Calculated properties

AgNbSe₂ in P6₃/mmc, No. 194; r2SCAN meta-GGA; Re ε<sub>r</sub> at 633 nm wavelength: 5.4; absorptive part ε<sub>2</sub> of the complex permittivity for 633 nm light: 8.0